DFT results

According to RPBE on r2SCAN+rVV10 geometries, a shorted capacitor of tetragonal (P42/nmc) Hf0.5Zr0.5O2 (100) between Ni(001) electrodes (8 cation planes thick, ordered alloy, clamped to the polar phase's lattice, pseudocubic indices, fourfold axis in the plane along the polar phase's long axis, fcc Ni strained to fit the film, abrupt single-domain model) (remark: not checked against measurements) has an energy measured from that of the same MIM capacitor with a polar film of 77 meV per formula unit and an energy relative to the polar capacitor attributable to the two interfaces plus the field of 0.13 J m⁻².
At the PBEsol on r2SCAN+rVV10 geometries level, a short-circuited Ir(110)/HfO2(001)/Ir(110) capacitor with a monoclinic (P21/c) film (8-cation-layer film on the polar-phase lattice, 2-fold axis a parallel to the polar phase's long axis, fcc Ir coherently strained to the film, sharp interfaces, monodomain) (remark: not checked against measurements) shows an energy measured from that of the same MIM capacitor with a polar film of -44 meV per formula unit and an energy relative to the polar capacitor attributable to the two interfaces plus the field of 0.09 J m⁻².